Computed values

At the PBEsol + Landauer transport level, interstitial C at the asymmetric 33.6° grain boundary (-2 -13 5)/(-3 -3 2) (Σ33) in bcc Mo (site ranked 3 of 76 from the most stable by a learned potential, 0.72 solute atoms per nm²) (remark: the same calculation in r2SCAN missed its lab check on pure metals' clean boundaries) shows an increase in resistance-area product over the clean boundary of 0.045 fΩ m², a RA product of 0.858 fΩ m², an average reflection probability R for electrons incident from the (-2 -13 5) grain of 52.3 %, an average reflection probability R for electrons incident from the (-3 -3 2) grain of 51.5 % and a G/A (Landauer) of 0.6041 ×10¹⁵ S/m².